Compound & Symmetry & Case & Method & Remark & Result \\
\hline
Sr$_{2}$V$_{2}$O$_{7}$ & - & (110) thin film, about 12 Å thick (on the ordered crystal's own axes), with S for the outermost O & PBEsol+DMFT & - & largest paramagnetic-state d-shell local moment at long times 0.000 Bohr magnetons; maximum short-time (τ = 0) d-shell moment 1.526 Bohr magnetons \\
RhAg$_{8}$ & I4/mmm & - & PET-OMat-S (machine-learned potential) & - & ΔH$_{f}$ 0.1 eV/atom \\
Sc$_{2}$N & I4$_{1}$/amd & (001) surface, 7.1 Å film & DFT (PBEsol) & - & mean density of states in a window of roughly ±0.2 eV centred on E$_{F}$ 1.128 states/eV per atom \\
NbTe$_{4}$ & C2/c & $\mathrm{Rh_{Nb}}$, 1 in 8 & DFT (PBEsol) & - & unit-cell edge length a 9.173 Å; b lattice parameter 9.165 Å; length of lattice vector c 6.866 Å; mean distance between the dopant and its 8 nearest neighbours 2.909 Å; change in average atomic volume 0.209 % \\
Ni$_{5}$AgAu$_{2}$In$_{16}$ & I222 & - & HSE06 hybrid DFT & - & mean density of states in a window of roughly ±0.4 eV centred on E$_{F}$ 0.360 states/eV per atom; ΔE$_{mix}$ vs. Ibam Ag$_{3}$AuIn$_{8}$ and Ibam Ni$_{3}$AuIn$_{8}$ 7.013 meV/atom \\
SrCu$_{2}$GeS$_{4}$ & P3$_{2}$21 & $\mathrm{Sr_{i}}^{0}$, 24-atom cell, from the pure elements & mBEEF & doubtful: it includes the strain energy of another functional's geometry & formation energy -0.2 eV \\
Mn₂CrSrF₈ & Cmmm, orthorhombic & (100) face, 7.0 Å slab & HSE06 hybrid DFT & not the ground state & ionisation energy 5.2 eV \\
Rh2NiAl4 & R-3m & (0001) surface, 13.3 Å film & HSEsol & doubtful: it includes the strain energy of another functional's geometry & E$_{surf}$ 1.7 J/m^2 \\
Cu$_{8}$Si$_{3}$Ge & I4mm & - & DFT (PBEsol) & - & average volume per atom 13 Å³/atom \\
Pb$_{3}$S$_{2}$Se & Cm & $\mathrm{V_{Se}}^{0}$ (site 2 of 2), 36-atom cell & DFT (PBEsol) & - & calculated E$_{LUMO}$ − E$_{HOMO}$ 0.121 eV \\
Sc3Pd2 & P4/mmm & - & DFT (PBEsol) & - & ΔH$_{f}$ -0.7 eV/atom \\
Au8Ag3Ga2 & Cmmm & (110) surface, 7.0 Å film & r2SCAN meta-GGA & doubtful & mean density of states in a window of roughly ±0.2 eV centred on E$_{F}$ 0.248 states/eV per atom \\
Pd2CuAl4 & P4/mmm & In substituting for Al, 1 in 16 & r2SCAN meta-GGA & - & mean density of states in a window of roughly ±0.4 eV centred on E$_{F}$ 0.288 states/eV per atom \\
Ca$_{2}$Zn$_{4}$GeSi$_{3}$ & C222 & $\mathrm{In_{Si}}$ (5-fold site), 1 in 9 & r2SCAN meta-GGA & - & mean density of states in a window of roughly ±0.4 eV centred on E$_{F}$ 0.196 states/eV per atom \\
Ag$_{5}$F$_{4}$Br & I4/m & (100) surface, 3.9 Å film & HSE06 hybrid DFT & - & E$_{surf}$ 0.3 J/m^2 \\
HfTeHI & R3m & 2D form, 1 layer & TASK & - & directionally averaged hole effective mass (harmonic mean) 0.628 m0 \\
SiSe$_{2}$ & P2$_{1}$/c & $\mathrm{Pd_{Si}}$ (site 2 of 2), 1 in 8 & DFT (PBEsol) & doubtful & M$_{tot}$ per cell 0.123 Bohr magnetons; largest atomic spin magnetic moment 0.070 Bohr magnetons \\
Al₄GaInP₆ & P3m1, trigonal & neutral V(P) (site 6 of 6), supercell of 36 atoms & DFT (PBEsol) & doubtful: the moment doesn't fit the electron count, so bands are partly filled on this k-mesh & M$_{tot}$ per cell 0.875 Bohr magnetons; largest atomic spin magnetic moment 0.073 Bohr magnetons \\
Co$_{4}$PdAl$_{5}$ & P4/mmm & (101) surface, 11.0 Å film & BEEF-vdW & - & net magnetization 0.2 μ_B/atom \\
fluorite-type PtAl$_{2}$ & Fm$\bar{3}$m & $\mathrm{Pd_{Al}}$, 1 in 16 & DFT (PBEsol) & doubtful & substitution energy 1.0 eV \\
Y$_{5}$PdCu$_{4}$ & P4/mmm & (101) surface, 10.1 Å film & HSE06 hybrid DFT & - & calculated energy band gap 0.0 eV \\
TlCuS & P4/nmm & 2D form, 1 layer & evGW0@r2SCAN & - & calculated minimum direct band gap 1.523 eV \\
Y$_{5}$Ir$_{2}$Sb & I4/mcm & $\mathrm{La_{Y}}$ (3-fold site), 5% La & DFT (PBEsol) & - & mean density of states in a window of roughly ±0.4 eV centred on E$_{F}$ 0.865 states/eV per atom \\
Cu4Zn2Sn2TeS5Se2 & P1 & middle pair & HISS & doubtful: it includes the strain energy of another functional's geometry & defect pairing energy (negative when pairing is favourable) 0.014 eV \\
InSb$_{2}$Se & P$\bar{1}$ & (010) surface, 20.9 Å film & DFT (PBEsol) & doubtful: the cells may differ in a second way, such as a distortion that only some of them made, so their differences needn't come from the stated change & electron affinity 4.2 eV \\
InAu$_{2}$Sb & Pmmn & (100) surface, 4.3 Å film & DFT (PBEsol) & - & mean nearest-neighbour distance 2.759 Å; separation of the film's two opposite outermost atomic planes 3.824 Å; shortest interatomic distance 2.754 Å \\
Sc$_{2}$InGaN$_{4}$ & R3m & $\mathrm{V_{N}}^{0}$ (next to 6 Sc), 32-atom cell, from the pure elements & DFT (PBEsol) & - & formation energy 4.2 eV \\
Fe2NiAs & I4/mmm & - & DFT (PBEsol) & - & average volume per atom 12 Å³/atom \\
Ca$_{2}$GeS$_{4}$ & Fddd & (001) surface, 7.5 Å film & HSE06 hybrid DFT & - & calculated minimum direct band gap 3.519 eV \\
HfZrMo$_{4}$O$_{16}$ & C2 & - & GW (G0W0 from r2SCAN) & - & calculated energy band gap 4.7 eV \\
TiIrAl2 & I-4m2 & (100) surface, 7.8 Å film & r2SCAN+SOC & - & mean density of states in a window of roughly ±0.2 eV centred on E$_{F}$ 0.465 states/eV per atom \\
AlGaPAs & I$\bar{4}$m2 & - & r2SCAN meta-GGA & - & mean density of states in a window of roughly ±0.4 eV centred on E$_{F}$ 0.407 states/eV per atom \\